FeLuH3 [No. 63] / GGA-PBE / heat of formation: -0.4 eV/atom
VCrZnO4 [No. 74] / r²SCAN / heat of formation: -2.3 eV/atom
Cs2NiVCl6 [Fm-3m] / r2SCAN+rVV10 / heat of formation: -1.8 eV/atom
Cu2Tl2O3 [No. 12] / r2SCAN+rVV10 / heat of formation: -0.7 eV/atom
Bi2Ca4Sb [No. 140] / GGA-PBE / heat of formation: -0.8 eV/atom
TiCsF4 [No. 123] / r2SCAN+rVV10 / heat of formation: -3.6 eV/atom
Nb2CCl2 [R-3m] / r2SCAN+rVV10 / heat of formation: -1.2 eV/atom
Cr5O12 [No. 60] / r2SCAN+U / heat of formation: -1.8 eV/atom; vs experiment: formation enthalpy = -2935.1 kJ/mol, or -1.7894 eV/atom (298 K)
AuTeCl [No. 14] / r2SCAN+rVV10 / heat of formation: -0.4 eV/atom
Co2La2O5 [No. 46] / r²SCAN / heat of formation: -2.5 eV/atom
YBiV2O8 [I-4] / r2SCAN+rVV10 / heat of formation: -2.7 eV/atom
Bi2SrLi4 [No. 166] / GGA-PBE / heat of formation: -0.7 eV/atom
KNaSn4As4 [P-6m2] / r²SCAN / heat of formation: -0.3 eV/atom
NdZnSbO [P4/nmm] / GGA-PBE / heat of formation: -1.6 eV/atom
Mn2SrP2 [No. 139] / r²SCAN / heat of formation: -1.0 eV/atom
BaLa2Cr2TiO9 [P-3m1] / r2SCAN+U / heat of formation: -3.2 eV/atom
LaNaCs2I6 [No. 225] / HSEsol / heat of formation: -1.6 eV/atom
RhSbSe [P213] / r²SCAN / heat of formation: -0.6 eV/atom
Ni4Fe3V [No. 139] / r2SCAN+rVV10 / heat of formation: -0.1 eV/atom
stannous chloride (SnCl2) [No. 62] / GGA-PBE / heat of formation: -1.0 eV/atom; vs experiment: formation enthalpy = -328 kJ/mol (298 K)
Nb2MoPt [Ama2] / r²SCAN / heat of formation: -0.4 eV/atom
Li3BF6 [No. 164] / r²SCAN / heat of formation: -3.1 eV/atom
Ba3Hg2As4 [C2/m] / GGA-PBE / heat of formation: -0.8 eV/atom
WMnMg2O6 [No. 146] / r2SCAN+U / heat of formation: -2.6 eV/atom
Co3Cd2O8 [No. 166] / r²SCAN / heat of formation: -1.2 eV/atom
Ba2As [No. 122] / r2SCAN+rVV10 / heat of formation: -1.1 eV/atom
RbNa2SbS4 [I-42m] / r2SCAN+rVV10 / heat of formation: -1.0 eV/atom
CdNa2Cl4 [No. 74] / r²SCAN / heat of formation: -1.8 eV/atom
MgScTa2N5 [Cm] / r2SCAN+rVV10 / heat of formation: -1.5 eV/atom
Mg2H13B3 [No. 5] / r²SCAN / heat of formation: -0.2 eV/atom
CdYCsSe3 [No. 63] / r²SCAN / heat of formation: -1.6 eV/atom
ZrCrRbF7 [No. 63] / r2SCAN+U / heat of formation: -3.5 eV/atom